Simulation summary

Formula  Symmetry  Case  Theory  Remark  Result
baddeleyite-type HfO2  -  (W_Hf–H_i) defect complex, net spin 2 μB at charge +1 and 1 μB at charge 0, in a metastable form at charge +1  DD-r2SCAN  such values missed their lab check  vertical emission energy if radiative (electron capture at charge +1) 0.19 eV; vertical photoionization energy (electron release from charge 0) 5.73 eV
4H-SiC  -  (Mg_Si–C_i) defect complex, on the quasi-cubic site of Si, net spin 1 μB at charge +1 and 0 μB at charge 0, in a metastable form at charge 0  HISS  it has rearranged away from the named sites; such values missed their lab check  vertical emission energy if radiative (electron capture at charge +1) 1.47 eV; vertical photoionization energy (electron release from charge 0) 3.02 eV; vertical emission energy if radiative (hole capture at charge 0) 0.66 eV; vertical photoionization energy (hole release from charge +1) 2.21 eV
ordered Hf0.5Zr0.5O2  Pc, No. 7  (La_Zr–V_O) defect complex, on the O site with 1 Hf + 2 Zr neighbours at a mean 2.11 Å, net spin 0 μB at charge +1 and 1 μB at charge 0  HISS  such values missed their lab check  vertical emission energy if radiative (electron capture at charge +1) 0.72 eV; vertical photoionization energy (electron release from charge 0) 3.12 eV